DFT results

The reaction O-H* + O-Zr(OH)3* → (O)2Zr(OH)2* + H2O (condensation; following O-H* + ZrCl4 → O-ZrCl3* + HCl and then O-ZrCl3* + H2O → O-ZrCl2(OH)* + HCl and then O-ZrCl2(OH)* + H2O → O-ZrCl(OH)2* + HCl and then O-ZrCl(OH)2* + H2O → O-Zr(OH)3* + HCl; the grafted Zr is bonded to one O and one OH of the surface) on a-SiO$_{2}$ (4.1 OH/nm²) (slab area 1.45 nm² per cell) was studied in transition-state theory on RPBE//r²SCAN+rVV10 (remark: not checked against measurements; may be largely strain; one patch of a glass that a learned potential made), where its log10 of the rate constant of crossing the barrier in s⁻¹ (100 °C) equals 3.6, its log10 of the rate constant of crossing the barrier in s⁻¹ (200 °C) equals 5.5, its log10 of the rate constant of crossing the barrier in s⁻¹ (300 °C) equals 6.7 and its log10 of the rate constant of crossing the barrier in s⁻¹ (400 °C) equals 7.6.